Calculated properties

gaseous ScCl2(OtBu), name: (tert-butoxo)dichloroscandium by G0W0@ωB97X-D3(BJ)//ωB97X-D3(BJ) (remark: not checked against measurements) → binding energy of occupied level 1, counted from the highest, with levels of like energy grouped 10.8 eV, binding energy of occupied level 2, counted from the highest, with levels of like energy grouped 11.1 eV, binding energy of occupied level 3, counted from the highest, with levels of like energy grouped 11.5 eV, binding energy of occupied level 4, counted from the highest, with levels of like energy grouped 11.6 eV, binding energy of occupied level 5, counted from the highest, with levels of like energy grouped 12.1 eV, binding energy of occupied level 6, counted from the highest, with levels of like energy grouped 12.5 eV
amorphous In-Ga-Zn-O (In:Ga:Zn = 1:1:4), O atom (neighbours Zn at 1.97 Å (which has 3 O), Ga at 1.97 Å (5 O), Zn at 2.03 Å (4 O), In at 2.19 Å (6 O); 2.66 Å from the defect) at an O vacancy with one H 3.4 Å away (charge -1; as H on metal; the missing O was bonded to 1 Ga and 2 Zn; the metals nearest to the vacant site are Zn at 1.6 Å, Zn at 1.7 Å, Zn at 2.1 Å, Zn at 2.2 Å and Zn at 3.3 Å) by r²SCAN (remark: not checked against measurements; a learned potential made the glass; it may ionize in a larger cell; metals trap two of the electrons, and in HSE06 such forms are almost never as stable as charge +1; includes a lasting rearrangement of the glass; without the cell's charged background, about 0.2 eV higher per unit of positive charge; with the core hole its sign may differ) → O 1s BE shift (initial state only) vs. mean O BE of the defect-free film 0.08 eV, O 1s binding energy shift in the initial-state approximation, relative to the same atom without the defect 0.41 eV
Ru in P6₃/mmc, No. 194, Ar bound to a monovacancy by PBEsol on rescaled r2SCAN geometries (remark: not checked against measurements; the small cell strains the interstitial, raising its energy) → log10 of the vacancy concentration per host atom required to trap 50% of the Ar at 100 °C -111.8, log10 of the vacancy concentration per host atom required to trap 50% of the Ar at 400 °C -62.4, log10 of the vacancy concentration per host atom required to trap 50% of the Ar at 800 °C -39.6
amorphous In-Ga-Zn oxide (In:Ga:Zn = 4:1:1), 12 Zn atoms, defect-free, quenched sample 5 by r²SCAN (remark: such values missed their lab check; a learned potential made the glass) → absolute zinc-67 quadrupolar coupling C_Q averaged over all zinc atoms 17.1 MHz, magnitude of the ⁶⁷Zn quadrupole coupling constant C_Q averaged over the 6 atoms with 4 O nearest neighbors 19.1 MHz, magnitude of the ⁶⁷Zn quadrupole coupling constant C_Q averaged over the 6 atoms with 5 O nearest neighbors 15.2 MHz
vacant In site near the interface of Al₂O₃ with In-terminated InP(001), 9.4 Å into the InP from interface 2, the lower cation-terminated (001) face of InP against Al2O3, at a site bonded to 4 P by HSE06 (remark: one site in one model; a metastable level; the defect moves or rebonds away from this site; this method missed its lab check; includes rebonding) → defect transition level above the valence band of InP for charge 0 → +1, without lattice relaxation after the transition 0.88 eV, reorganization energy in the final charge state, q = 0 → +1 0.35 eV, mass-weighted atomic displacement on charge capture or emission, ΔQ (+1/0) 26.5 amu^½ Å
3C-SiC, N-C pair (N(C)–C(Si)), 3C polytype, charge 0, spin 1/2, about C3v symmetry, nucleus: Si with 4 C at 1.87 to 1.91 Å, 2.66 Å from the atom with the most spin, mean of 3 alike by HSE06 → spin density integrated over the atom's Voronoi cell 0.032 electrons, net s-electron spin within the atom's projector augmented-wave sphere 0.005 electrons, net p-electron spin within the atom's projector augmented-wave sphere 0.006 electrons, d contribution to the site's PAW-sphere spin magnetisation 0.006 electrons
pre-reaction complex of the gas-phase ligand exchange SnH(CH₃)₃ + AlH₃ → SnH₂(CH₃)₂ + AlH₂(CH₃), singlet by PBE0-D3(BJ)//ωB97X-D3(BJ) (remark: not checked against measurements) → enthalpy relative to the separated reactants at 298 K -53.5 kJ/mol
beryllium and zirconium co-doped zinc blende AlN, 8.33 at.% Be and 8.33 at.% Zr on the cation sublattice, stress-free, one quasi-random Al40Be4Zr4N48 cell by r2SCAN+rVV10 (remark: not checked against measurements) → total energy difference with respect to the wurtzite phase 45.4 meV per formula unit
clean GaAs(110), strained by −1.5% in its plane, reaction PH3(g) → PH2* + H* (dissociative adsorption; PH2 goes to the Ga atom and H to the As atom) at two bonded surface atoms (bare Ga and bare As), 1.31 nm² cell by rev-vdW-DF2//r2SCAN+rVV10 (remark: r2SCAN+rVV10 missed its lab check on barriers) → activation barrier from the adsorbed state 1.39 eV, ETS relative to separated reactants 0.74 eV, reverse barrier 1.10 eV
Al(CH3CH(CH2)CH3)2Cp on the Al-terminated NiAl(100) slab by rev-vdW-DF2 (remark: a bond is so stretched that an adsorbate may be little more than its pieces; an adsorbate's ring lies on the surface, and has nearly left its metal) → ZPE change on adsorption -0.1 eV, ΔWF on adsorption, 1.49 nm² per adsorbate -0.14 eV, highest adsorbate normal-mode frequency (harmonic approximation) 3000 cm^-1
dissociation of adsorbed AlH(CH₃)₂ into adsorbed AlH(CH₃) and CH₃ on the Al/Rh-terminated RhAl(110) surface already bearing 7.9 CH₃ per nm², 1.01 nm² cell by rev-vdW-DF2 (remark: this method missed its lab check on clean surfaces' barriers; the surface itself rearranges; the layer rearranges into a higher form than its reference, and a lower one may exist; it binds differently on the clean surface; the clean surface's value is doubtful) → transition-state energy relative to that on the clean surface, both referenced to the gas phase 2.98 eV
gallium zinc oxide (amorphous, 1 Ga per 1 Zn), mean spectrum of 8 random O atoms, defect-free, quenched sample 1, 1 eV broadening, energy scale calibrated to ZnO's measured peak by LAK with a full core hole on r2SCAN geometries (remark: not checked against measurements; a learned potential made the glass) → maximum cross section σ_max of the sole O K-edge absorption peak 1.08 Mb
monoclinic HfO₂ in P2₁/c, No. 14, Zr-Mg pair (Zr(Hf)–Mg(Hf)), charge -1, spin 1/2, about C1 symmetry, nucleus: O with 1 Zr at 1.97 Å, 1 Mg at 2.02 Å and 1 Hf at 2.07 Å, 2.77 Å from the atom with the most spin by r2SCAN on HSE06 geometries (remark: this charge is never the stable one; in a test radical the isotropic part was over 25% off the all-electron value) → ¹⁷O Fermi contact term -7.31 MHz, anisotropic ¹⁷O hyperfine coupling constant b (A∥ = a + 2b) -5.89 MHz
the reaction SiH3Cl* → SiH2Cl* + H* on Si-terminated IrSi(011) (axes b < a < c) precovered with 8.9 Cl per nm², 1.57 nm² cell by rev-vdW-DF2 (remark: this method missed its lab check on clean surfaces' barriers; the saddle has no imaginary mode on a rigid slab; DFT didn't follow the whole path) → activation energy from the adsorbed reactant 0.49 eV, transition-state energy relative to that on the clean surface, both referenced to the gas phase 0.63 eV
α-PbO2-type TiO2 with 1 Sr for Ti and 1 O vacancy in 12 formula units, lowest arrangement found, stress-free by r2SCAN+rVV10 (remark: this method missed its lab check; the rutile cell is probably only metastable; the rutile cell is partly reconstructed; the rutile cell can't hold a distortion that may lower it; the α-PbO2-type cell is partly reconstructed; these methods wrongly put other TiO2 phases below rutile; the α-PbO2-type cell's phonons weren't tested) → relative energy (rutile = 0) -22.8 meV per formula unit
Sb grain-boundary diffusion in fcc Ir along the Σ5 (210)[001] symmetric tilt boundary by r²SCAN (remark: this method missed its lab check) → Arrhenius activation energy for diffusion along [001], including any point-defect formation term 2.50 eV, Arrhenius activation energy for diffusion along [1-20], including any point-defect formation term 2.85 eV, change in diffusion activation energy from bulk to boundary (direction of lowest activation energy) -1.26 eV, Qgb,min − Q_bulk + E_seg -2.50 eV
hexagonal La₂O₃ in P-3m1, No. 164, Sr-Hf pair (Sr(La)–Hf(La)), charge +1, spin 1/2, about C1 symmetry, nucleus: O with 1 Hf at 2.01 Å and 3 La at 2.52 to 2.81 Å, part of the defect, 2.42 Å from the atom with the most spin by HSE06 (remark: a lower, rearranged state exists) → ¹⁷O Fermi contact term -41.2 MHz, anisotropic ¹⁷O hyperfine coupling constant b (A∥ = a + 2b) -36.4 MHz, eQV_zz/h at the ¹⁷O nucleus -3.61 MHz, electric field gradient asymmetry parameter 0.24, spin density integrated over the atom's Voronoi cell 0.222 electrons, net s-electron spin within the atom's projector augmented-wave sphere 0.007 electrons
SiGe (F-43m) with a substitutional cadmium concentration of 1.5×10²¹ cm⁻³ (6.25% of the germanium sublattice), ordered alloy, periodic array of neutral dopants, at the undoped r2SCAN lattice, no spin-orbit coupling by TASK on r2SCAN geometries (remark: not checked against measurements) → p/NA 2
amorphous Al₂O₃/amorphous In₃GaZn₂O₈ heterostructure, O atom (bonded to 1 Ga at 1.84 Å and 2 In at 2.15 to 2.18 Å; 5.1 Å from the defect's centre; 1.3 Å into the amorphous In3GaZn2O8 from the interface) at an O vacancy (charge 0; 1.1 Å into the amorphous In3GaZn2O8 from the interface) in a stack by HSE06 ΔSCF (remark: atoms' shifts narrowly missed their lab check; one small model of the interface; includes a wider rearrangement of the stack; atoms move off their sites) → O 1s core-level shift with respect to the mean binding energy in the interior of a-In₃GaZn₂O₈ without the defect -0.32 eV
InGaZnO4 in P2/m, Al on Ga's site next to Li on Zn's site, with its cations ordered, net spin 2 μB at charge +1 and 1 μB at charge 0 by HISS (remark: the pair isn't bound at some charges; the carrier changes its orbital on the way; such barriers missed their lab check, and real ones can be far lower) → Marcus barrier height for electron trapping at the defect with charge +1 0.80 eV, Marcus activation energy for hole capture by the defect in charge state 0 0.05 eV
Co(354) in Fm-3m, No. 225, unreconstructed, vicinal to (111) by RPBE on rescaled PBEsol geometries (remark: not checked against measurements) → work function φ 4.46 eV; vs expt.: Co (fcc, Fm-3m): work function 5 eV
Si vacancy with added 3 H near the interface of SiO2 on the polar faces of 4H-SiC, 0.7 Å into the 4H-SiC from interface 1, the Si face, (0001), of 4H-SiC against SiO2 by TASK (remark: one site in one model; one charge is only metastable; the passivant doesn't stay bonded at the defect; the defect moves or rebonds away from this site; includes a wider rearrangement of the stack; its rebonding leaves an atom further out short of a bond; its depth differs with its charge; the same calculation in HSE06 missed its lab check) → Fermi level above the 4H-SiC VBM at which charge states +5 and +4 have equal formation energy -0.52 eV, Fermi level above the 4H-SiC VBM at which charge states +4 and +1 have equal formation energy -0.97 eV, Fermi level above the 4H-SiC VBM at which charge states +3 and +1 have equal formation energy -1.88 eV
GaSb, Sn-for-Sb substitution, charge -1, no free-carrier scattering by r2SCAN + T-matrix and Boltzmann transport (remark: this method missed its lab check on dopants that give free carriers; the defect's scattering is probably a little low) → defect density threshold for 10% suppression of κph at T = 300 K 9.9e+19 cm^-3
W(110), with half a layer of O in threefold hollows (2×1), Cl atom (in Cl3Hf; bonded to Hf) of the adsorbed product of the step HfCl4 → HfCl3* + Cl*, coverage 0.88 per nm² by RPBE ΔSCF on r2SCAN+rVV10 geometries (remark: its lab check passed, but had no case like this; the product may have lower forms) → Cl 2p3/2 BE (vs. EF, one-point calibration to experiment) 199.11 eV